{"formula": "SiO2(101) (α-cristobalite, single SiOH: 4.9 nm⁻²)", "case": "Hf atom (in C10H26HfN3; bonded to 3 N, and to 2 O of the surface) of the adsorbed product of the step O-Hf(NEt2)3* → O-Hf(NHEt)(NEt2)2* + CH2=CH2 (earlier: Hf(NEt2)4 binds at O-H and loses NEt2 as HNEt2), 0.61 nm⁻² coverage", "xc": "HSE06 ΔSCF on r2SCAN+rVV10 geometries", "remark": "not checked against measurements; the product may have lower forms; less sure for a transition metal in a compound", "core-level Hf 4f7/2 binding-energy shift (relative to Hf bonded to 4 N in gaseous Hf(NEt2)4) [eV]": 0.88}
{"formula": "hydroxylated (-111) face of monoclinic-phase HfO2 bearing 2.3 terminal and 2.3 bridging OH groups per square nanometer", "case": "surface Hf atom (bonded to 6 O and H; 1.7 Å below the adsorbate-free surface's top heavy atom) beside reacted Ta(NMe2)5 (turned into C10H31N5Ta (with H from the slab, on Hf and O)), 0.76 nm⁻² coverage", "xc": "PBEsol ΔSCF on r2SCAN+rVV10 geometries", "remark": "its lab check passed, but had no case like this; other products may be lower; less sure, as electrons probably drifted into a level that the hole pulls down; less sure for a transition metal in a compound", "core-level Hf 4f7/2 binding-energy shift (relative to the substrate's own line) [eV]": 0.13}